Computed values

- Mn1 Te1 (F-43m, #216): r2SCAN ρ 4.83 g/cm^3, decomposition energy (negative if stable) 21 meV atom⁻¹, E_coh 3.34 eV per atom; vs experiment: Mn1 Te1 (P63/mmc): cohesive energy = 585 kJ/mol (heats of formation); Mn1 Te1 (α, NiAs type, P63/mmc): density = 6.062 g/cm³ (298 K, X-ray unit cell volume)
- B1 O4 W1 (I41/amd, #141): r2SCAN+U G-modulus 129 GPa, Young modulus 334 GPa
- Al1 As1 O6 Zn2 (Pbcm, #57): r2SCAN+rVV10 ρ 5.25 g/cm^3, decomposition energy (negative if stable) 24 meV atom⁻¹, E_coh 4.75 eV per atom
- Fe1 La1 O6 Ru1 Sr1 (P21, #4): r2SCAN cell volume per atom 12.1 Å³/atom
- Al2 Ni1 O5 (C2/c, #15): r2SCAN+U theoretical smallest direct gap 3.14 eV
- LiY (C2/m): r2SCAN (remark: the magnetic order is undecided) maximum local moment m_max 0.42 μ_B, saturation magnetization 0.00 T, magnitude of the spin polarisation of the Fermi-level density of states 0.00 %, E(lowest non-FM order) − E(FM) -3 meV per magnetic atom
- Rh3 Sb1 Te5 (Pm, #6): r2SCAN+rVV10 magnetic moment per atom 0.00 Bohr magnetons per atom
- Li1 Lu1 O6 W1 Zn1 (P21, #4): r2SCANh theoretical band gap 4.59 eV
- CuNiHfO4 (Pc): r2SCAN+U cell volume per atom 10.8 Å³/atom
- B2 Ca1 H8 (Pmna, #53): r2SCAN cell volume per atom 8.0 Å³/atom
- Fe1 O6 Sb2 Sc1 (P21/c, #14): r2SCAN+U+rVV10 maximum local moment m_max 3.89 μ_B, saturation magnetization 0.00 T, E(lowest non-FM order) − E(FM) -181 meV per magnetic atom
- HfSn2O4 (P42/mbc): r2SCAN+rVV10 enthalpy of formation -2.40 eV per atom
- O6 Ti1 Zr2 (P212121, #19): r2SCAN enthalpy of formation -3.54 eV per atom
- C2 Hf1 N5 Sc1 (P-1, #2): HSE06+D3 theoretical smallest direct gap 3.72 eV, ρ 4.54 g/cm^3
- Mn1 N4 Ni1 Ti2 (P4/mmm, #123): r2SCAN ρ 5.94 g/cm^3, decomposition energy (negative if stable) 83 meV atom⁻¹, E_coh 5.61 eV per atom, N(EF) 0.30 per eV per atom
- C1 Mn4 Os2 Zn2 (P4/mmm, #123): r2SCAN ρ 10.69 g/cm^3, decomposition energy (negative if stable) 114 meV atom⁻¹, E_coh 4.39 eV per atom, N(EF) 0.68 per eV per atom
- Co1 Rh1 Sr2 (R3m, #160), double counting: fixed, bands: pbesol, kelvin: 600: PBEsol+DMFT at 600 K with a fixed double counting smaller of the magnetic-ion shares of the valence and conduction band edge states in DMFT, taken as 0 when no gap exists or a wide band sets it 0.00 %
- As5 Cu2 K1 Li1 Mn5 (P-4m2, #115): r2SCAN ρ 5.13 g/cm^3, decomposition energy (negative if stable) 39 meV atom⁻¹, E_coh 3.37 eV per atom, N(EF) 0.22 per eV per atom
- B2 Ir11 Rh1 Sc2 Sn2 (Pmm2, #25): r2SCAN cell volume per atom 14.4 Å³/atom
- As1 Au1 Ca1 (P63/mmc, #194): r2SCAN+rVV10 theoretical band gap 0.00 eV
- L10 FePt: r2SCAN with spin-orbit coupling in second variation r2SCAN m_orb at the site with the largest local moment 0.057 μ_B
- GeMo2N4 (I-4m2): r2SCAN ρ 7.06 g/cm^3, decomposition energy (negative if stable) 87 meV atom⁻¹, E_coh 5.24 eV per atom, N(EF) 0.38 per eV per atom
- LaGeO2(PO4) (P-1): r2SCAN+rVV10 theoretical smallest direct gap 2.76 eV
- Co3 Si1(110) surface (I4/mcm, #140): r2SCAN E_surf 2.28 J m-2